Crystal	Symmetry	Theory	Remark	Energy cost of H2 loss [eV per molecule]
H6MgNi3	R3	r2SCAN meta-GGA	the crystal is unstable	-0.15